When SiH3(NMe2) adsorbed on bare C54-TiSi2(001) (not dissociated, surface concentration 0.64E14 cm-2) is calculated with optB88-vdW (remark: the slab relaxes otherwise than in r2SCAN+rVV10; the thin slab distorts; the surface is metastable, as it has a lower form), the shortest H_ads–Ti_surf bond distance is 1.82 Å. When atomic H adsorbed on TiN(111), with a full layer of F in the places of the next N (surface coverage 1.08 /nm²) is calculated with vdW-DF2 (remark: an idealized termination; a bond of the surface opens), the shortest H_ads–Ti_surf bond distance is 1.79 Å.